Computed values

GeSn2S4Se2 [C2/m, monoclinic]
functional: rev-vdW-DF2
average volume per atom: 23.2 Å3/atom

Sc3CoGa3Ge2 [P-62m], +1.5% uniaxial strain along [1-100]
functional: PET-MAD-S 1.6 (machine-learned potential)
average volume per atom: 16.8 Å3/atom

Fe4Pd4Co5 [I4/m]
functional: DFT-PBEsol
average volume per atom: 12.2 Å3/atom

SnCd3STe3 [P3m1, trigonal]
functional: N12
average volume per atom: 33.4 Å3/atom

Na2La2SbCl5 [I4/mmm], at 2 GPa
functional: vdW-DF-C09
average volume per atom: 30.3 Å3/atom

Cu3Ag2Zn [Cmmm]
functional: DFT-PBEsol
average volume per atom: 13.5 Å3/atom

MoCo2Ti [I4/mmm, tetragonal]
functional: MACE-MPA-0 (machine-learned potential)
average volume per atom: 13.1 Å3/atom

TiNi3 [P63/mmc, hexagonal]
functional: DFT-r2SCAN
average volume per atom: 11.4 Å3/atom